Boltzmann equation in r2SCAN+U predicts that CaCoTi(PO$_{4}$)$_{3}$ (R3c) has a relative contribution of phonon coherences to the lattice thermal conductivity at room temperature (BTE, r2SCAN+U) of 39.48 % and an average frequency-normalised phonon broadening at room temperature from r2SCAN+U Boltzmann transport calculations of 3.97 %.
r²SCAN gives Pd$_{2}$Ge (palladium germanide) (I4/mmm) a net magnetization of 0.00 Bohr magnetons per atom.
r2SCAN+rVV10 predicts that Li$_{4}$Mg$_{3}$Bi intermetallic (Im$\bar{3}$m) has a modulus of rigidity of 21 GPa and an E of 51 GPa.
r2SCAN with independent particles and HSE06's gap, at long wavelengths gives GdAgTe2 (P-421m) (gap: HSE06, wavelength: 589, thickness: 500) an independent-particle refractive index in the long-wavelength limit of 3.03 and a long-wavelength birefringence in the independent-particle approximation of 0.097.